DFT results

Co2Cu2Lu2As3P (#5) was studied in SevenNet-l3i5 (machine-learned potential), where its largest normal-mode wavenumber at the simulation cell's Brillouin-zone center equals 340.8 cm-1.

Within r²SCAN, the (10-10) surface plane of Bi2AgPt (#164) (11.5 Å thick layer) is found to have a surface energy per unit area of 0.62 J m-2.